Tl2BiInS4 (space group No. 166)
functional: DFT (r2SCAN)
V/N: 25.8 Å³/atom

KTl3Cu4O4 (space group No. 8)
functional: r2SCAN+U
G-modulus: 11 GPa
E: 30 GPa

PtSe2 (space group No. 164), temperature: 300
functional: Boltzmann equation in PET-MAD, on a structure that the potential relaxed and DFT didn't
ratio of coherences' conductivity κC to total lattice thermal conductivity at 300 K (Boltzmann equation, machine-learned force field): 0.11 %
MLIP-BTE ratio of four-phonon to total scattering for heat-conducting modes at T = 300 K: 4.5 %
MFP below which phonons contribute 50% of κ_lat at 300 K (ML potential, BTE): 106.2 nm
a-axis lattice thermal conductivity at 300 K (BTE, machine-learned potential): 52.17 W/m·K
MLIP-BTE κl ∥ b at 300 K: 52.17 W/m·K
κL,c(300 K) from MLIP + phonon BTE: 2.56 W/m·K

Sc2InGe2 (space group No. 127)
functional: DFT (r2SCAN)
D_calc: 5.88 g/cm3
decomposition energy ΔEd (compound minus competing phases): 70 meV atom⁻¹
cohesive energy Ec: 4.29 eV/atom
N(EF): 0.53 per eV per atom

LiMgSb (space group No. 129)
functional: r2SCAN+rVV10
net magnetization: 0.00 Bohr magnetons per atom

CoPtP3S (space group No. 4), without spin polarization
functional: DFT (r2SCAN)
D_calc: 7.25 g/cm3
cohesive energy Ec: 4.55 eV/atom

TiNb6Al (space group No. 166)
functional: r2SCAN with the coupling to phonons
electronic heat capacity coefficient γel (r2SCAN functional): 43.01 mJ/(mol K²)

YIn5N6 (space group No. 157), temperature: 300, grain: 50
functional: Boltzmann equation in r2SCAN
Tr(κL)/3 at 300 K from DFT (r2SCAN) and the Boltzmann transport equation: 50.53 W/m·K
κ_lat along the lowest-conductivity axis (T = 300 K, BTE, r²SCAN): 47.86 W/m·K
κph anisotropy ratio (max/min, 300 K, r2SCAN-BTE): 1.17
average phonon linewidth-to-frequency ratio at 300 K from the Boltzmann transport equation with r2SCAN: 0.30 %
Wigner coherence term as a fraction of the total lattice thermal conductivity at 300 K (r2SCAN, Boltzmann transport): 1.00 %
r2SCAN orientationally averaged lattice thermal conductivity κ_lat for 50 nm grains at 300 K: 15.5 W/m·K

HfSiO4 (space group I41/amd)
functional: DFT (r2SCAN)
net magnetization: 0.00 Bohr magnetons per atom

Zn4Be3Si3O13 (space group P-43n)
functional: DFT (r2SCAN)
G-modulus: 63 GPa
E: 165 GPa

Ba9La2Ti12O36 (space group No. 156)
functional: DFT (r2SCAN)
piezoelectric coefficient e33 along the direction of its maximum: 8.89 C/m²
d33,max: 215.5 pC/N
highest longitudinal piezoelectric g constant: 81.3 mV m/N
highest piezoelectric charge constant in shear: 437.7 pC/N
dh: 32.5 pC/N
maximum electromechanical coupling coefficient k_t²: 44.9 %

Cu2SnSe2Br2 (space group No. 166)
functional: DFT (r2SCAN)
V/N: 25.1 Å³/atom

Ba3GaN3HF (space group No. 2)
functional: Meep, on r2SCAN with the gap of HSE06
wire-grid PER at 193 nm: 36.6 dB
WGP transmittance at 193 nm: 29 %

ScTaRu2 (space group No. 225)
functional: r2SCAN, with independent particles
film extinction coefficient at 365 nm: 2.96
Re(ñ) of the film at 365 nm: 3.74

γ-Ni2SiO4
functional: HSE06, on the structure from r2SCAN+U
high-frequency relative permittivity: 3.80

Ag2MgAl2Se5 (space group No. 4)
functional: r2SCAN+rVV10
net magnetization: 0.00 Bohr magnetons per atom